| Formula | Symmetry | Method | Remark | Energy of formation [eV per atom] |
|---|---|---|---|---|
| MnCoNi2 | Pmmm | SevenNet-0 (machine-learned potential) | not the ground state | 0.02 |